DFT results

| Compound | Symmetry | System | Theory | Remark | Result |
|---|---|---|---|---|---|
| magnetite (Fe$_3$O$_4$) | - | lead at the iron position (Pb$_{Fe}$) (4-fold site), 16.7% Pb doping | PBEsol+SOC | - | density of states within about 0.4 eV of the Fermi level 0.777 states/eV per atom; net spin moment of the cell 22.12 μB; largest spin moment on one atom 3.839 μB; largest orbital moment on one atom, in size 0.064 μB |
| NaCl-type InP | - | - | r²SCAN+rVV10+SOC | doubtful | density of states within about 0.4 eV of the Fermi level 0.377 states/eV per atom |
| tetragonal Pd$_2$AuGa$_2$ | P4/mbm, tetragonal | - | HSE06 | - | density of states within about 0.4 eV of the Fermi level 0.239 states/eV per atom |
| tetragonal Zr$_2$Ni$_2$Au | P4/mbm, tetragonal | tungsten at the zirconium position (W$_{Zr}$), 1 out of 12 | rMS-RPBEl | - | density of states within about 0.4 eV of the Fermi level 0.686 states/eV per atom |
| orthorhombic ZrTa$_2$N$_4$ | Cmcm, orthorhombic | - | r²SCAN+D3(BJ) | - | density of states within about 0.4 eV of the Fermi level 0.365 states/eV per atom |
| W2C | P-31m | Au substituting for W, 1 in 18 | vdW-DF-C09 | - | density of states within about 0.4 eV of the Fermi level 0.479 states/eV per atom |
| tetragonal V$_5$Se$_4$ | I4/m, tetragonal | - | HSE06 | - | density of states within about 0.4 eV of the Fermi level 0.447 states/eV per atom |
| orthorhombic La$_4$RhGa$_3$ | Pmm2, orthorhombic | scandium at the lanthanum position (Sc$_{La}$) (next to 7 Ga), 1 out of 16 | r2SCAN | - | density of states within about 0.4 eV of the Fermi level 0.858 states/eV per atom |
| Ta2CN | Cmc21 | - | r²SCAN-L | - | density of states within about 0.4 eV of the Fermi level 0.526 states/eV per atom |
| Nb$_3$VTe$_8$ | - | antimony at the tellurium position (Sb$_{Te}$) (next to 2 Nb and 1 V) in a sheet, 12.5% Sb doping | LDA | not the ground state | density of states within about 0.4 eV of the Fermi level 0.704 states/eV per atom; spin polarisation near the Fermi level 3.98 %; net spin moment of the cell 1.913 μB; largest spin moment on one atom 1.148 μB |
| Y2Cu2GeSn | P3m1 | neutral Y vacancy (site 1 of 2), 24-atom cell | PBEsol | - | density of states within about 0.4 eV of the Fermi level 0.387 states/eV per atom |
| tetragonal RuPt$_4$Cu$_2$Al | P4/mmm, tetragonal | neutral ruthenium antisite on the platinum site (Ru$_{Pt}$), 32-atom simulation cell | PBEsol | - | density of states within about 0.4 eV of the Fermi level 0.893 states/eV per atom |
| Sc3AuIn2 | P4/mmm | Ga substituting for In, 1 in 8 | HSE06 | - | density of states within about 0.4 eV of the Fermi level 0.526 states/eV per atom |
| tetragonal IrFe$_4$Ru$_4$ | I4/mmm, tetragonal | - | optPBE-vdW | - | density of states within about 0.4 eV of the Fermi level 1.216 states/eV per atom; spin polarisation near the Fermi level -16.67 %; largest spin moment on one atom 1.418 μB |
| monoclinic Sr$_2$ZnGa$_2$ | C2/m, monoclinic | neutral gallium vacancy (V$_{Ga}$) (9-fold site), 30-atom simulation cell | HISS | - | density of states within about 0.4 eV of the Fermi level 0.481 states/eV per atom |
| PdAu6 | P4/mmm | - | r2SCAN | - | density of states within about 0.4 eV of the Fermi level 0.260 states/eV per atom |